Computed values

formula & symmetry & case & theory & remark & electron effective mass m* [m_0] \\
\hline
SbInO$_3$ & Cm & - & r2SCAN+rVV10 & - & 0.47 \\
SrGeTe$_2$ & P4/mmm & cell parameters taken from CaGeTe$_2$ & GGA-PBEsol & - & 0.09 \\
MoS$_3$ & Pbcn & - & GGA-PBEsol & - & 0.38 \\
KNaZn$_3$O$_4$ & Cm & - & optB88-vdW & - & 0.27 \\
ScInPbCl$_6$ & P312 & - & GGA-PBEsol & - & 3.20 \\
K$_2$MnCl$_4$Br$_2$ & I4/mmm & -1.2% uniaxial deformation along [001] & r²SCAN & - & 0.63 \\
thortveitite-type In$_2$Si$_2$O$_7$ & - & - & r²SCAN & - & 0.38 \\
C$_8$O$_4$S$_2$ & Pnnm & - & rVV10 & doubtful & 2.60 \\